Calculated properties

crystal & symmetry & functional & total magnetic moment per atom [μB/atom] \\
\hline
Fr2NaCrH6 & P-3m1 & r2SCAN & 0.0 \\
NpFe2Ge2 & C2/m & r2SCAN & 0.0 \\
CoNiCuGe & F$\bar{4}$3m, #216 & r2SCAN & 0.0 \\
Ca2FeAgN & P4/mmm & r2SCAN & 0.0 \\
SrGd$_2$O$_4$ & Fd$\bar{3}$m, #227 & r2SCAN & 0.0 \\
VRhPt & Amm2, #38 & r2SCAN & 0.0 \\
TlCuNpTe$_3$ & Cmcm, #63 & r²SCAN+rVV10 & 0.0 \\
ThCrB4 & Pbam & r2SCAN & 0.0 \\
InCrSe$_2$ & R3m, #160 & r2SCAN & 0.8 \\
Ti$_3$Fe$_3$Ge$_2$Si & P$\bar{6}$2m, #189 & r2SCAN & 0.0 \\
Rb$_2$SrUS$_4$ & P2/m, #10 & r²SCAN+rVV10 & 0.2 \\
CrN & I4/m, #87 & r2SCAN & 0.0 \\
CsMo$_3$I$_3$Cl$_4$ & P$\bar{3}$1c, #163 & r²SCAN+U+rVV10 & 0.0 \\
CrRh5Ir2 & I4/mmm & r2SCAN & 0.2 \\
NaCrSnF$_6$ & P$\bar{3}$1c, #163 & r²SCAN+U & 0.3 \\
CuNiS$_2$ & Cmc2$_1$, #36 & r2SCAN & 0.0 \\
Sr$_4$FeIrO$_8$ & Cmmm, #65 & r²SCAN+U & 0.5 \\
Ba2PuTiO6 & Fm-3m & r²SCAN+U & 0.4 \\
LaCe2I6 & P-1 & r²SCAN+rVV10 & 0.3 \\
GdCd$_3$ & P6$_3$/mmc, #194 & r2SCAN & 0.0 \\
Rb$_2$BaNpO$_5$ & Immm, #71 & r2SCAN & 0.0 \\
Cs$_3$Ca$_2$NpSe$_6$ & C2/m, #12 & r²SCAN+rVV10 & 0.0 \\
Ca$_3$Fe$_4$P$_4$ & I$\bar{4}$3m, #217 & r2SCAN & 0.0 \\
Ac$_2$ZnCoO$_6$ & R$\bar{3}$, #148 & r²SCAN+U & 0.0 \\